First-principles data

Pb2SnO4 (P4_2/mbc, No. 135), +1.2% biaxial strain in the (100) plane by CHGNet 0.3.0 (machine-learned potential) → V/N 19 A^3/atom
MgHgZn2O4 (Pm, No. 6) by MACE-MPA-0 (machine-learned potential) → V/N 14 A^3/atom
HfTi2O6 (C222, No. 21), at 2 GPa by PET-MAD-S 1.6 (machine-learned potential) → V/N 21 A^3/atom
In4GaAlN6 (Cm, No. 8), +1% uniaxial strain along [001] by PET-OMAD-S (machine-learned potential) → V/N 14 A^3/atom
Sr4ScNbS8 (C2/m, No. 12) by PBE → V/N 26 A^3/atom
GePb2O6 (C222, No. 21) by MACE-MPA-0 (machine-learned potential) → V/N 24 A^3/atom
TiWRu2 (P4/mmm, No. 123), -3% biaxial strain in the (001) plane by PET-OMAD-S (machine-learned potential) → V/N 14 A^3/atom
CuZr (Cm, No. 8), -3% biaxial strain in the (010) plane by PBEsol → V/N 16 A^3/atom